Task: estimate the PBEsol result for a neutral O vacancy (next to 1 Ga, 1 Sb and 1 Ta) in Ga2TaSbO8 (Cmmm) (24-atom cell, from the pure elements).
Answer: E_f 3.4 eV

Q: What does LDA give for a sheet of HfTiS2Se2 (Pm) (3 layers)?
A: The D(E) averaged from about 0.2 eV below to about 0.2 eV above EF is 0.127 states/eV per atom.

Q: What does r2SCAN give for an antimony substitutional on selenium (Sb_Se) (next to 3 Mn and 1 Ti) in Mn2TiSe4 (P1, No. 1) (on 1 of 20 sublattice sites)?
A: The unit-cell parameter a is 3.701 Å, the unit-cell parameter b is 6.575 Å, the unit-cell edge length c is 7.143 Å, the average bond length at the dopant site (4 nearest neighbors) is 2.744 Å and the change in cell volume per atom is 0.176 %.

Q: What does PBEsol give for TiSiSb (P4/nmm)?
A: The formation enthalpy is -0.6 eV/atom.

Task: estimate the r2SCAN result for a zinc substitutional on platinum (Zn_Pt) in RuPt (C2/m, No. 12) (on 1 of 18 sublattice sites).
Answer: D(E) averaged from about 0.4 eV below to about 0.4 eV above EF 0.935 states/eV per atom

Task: estimate the Hartree-Fock result for P substituting for S (site 2 of 3) in La3AgSnS7 (P63) (1 in 14).
Answer: theoretical largest eigenvalue gap in the neighborhood of the Fermi level 7.720 eV and theoretical energy separation between the highest filled and lowest empty states 7.720 eV

Q: What does PBEsol+DMFT give for a neutral indium vacancy (V_In) in InNiSb (F-43m, No. 216) (24 atoms per supercell)?
A: The largest long-lived d-shell local moment in the paramagnetic state is 0.061 μB and the largest instantaneous d-shell moment m_inst is 0.961 μB.

Q: What does HSEsol give for MgBi2O4(010) (C2/m, No. 12) (6.7 Å thick)?
A: The theoretical minimum direct band gap is 3.346 eV.

Q: What does MS-B86bl give for the (101) surface of MgTaN2 (I41/amd) (11.5 Å film)?
A: The electron work function is 2.7 eV.

Task: estimate the rVV10 result for a 2D form of Sn2PtS6 (C2/m, No. 12) (layer count 2).
Answer: ionization energy 6.5 eV

Task: estimate the HISS result for Ta substituting for Zr in MgZrPtAg (F-43m) (1 in 8).
Answer: D(E) averaged from about 0.4 eV below to about 0.4 eV above EF 0.480 states/eV per atom

Task: estimate the r2SCAN result for MnBiO4(110) (I41/amd, No. 141) (5.1 Å thick).
Answer: ionization energy 5.8 eV